BaCaZnP2 (Cmc21, #36)
functional: r2SCAN+rVV10
isochoric specific heat at 298 K: 0.383 J/(g K)

CoSn2O5 (Cmcm, #63), temperature: 300 K
functional: r2SCAN+U
lattice thermal conductivity (a): 7.1 W/(m K)
lattice thermal conductivity (b): 7.2 W/(m K)
lattice thermal conductivity (c): 7.3 W/(m K)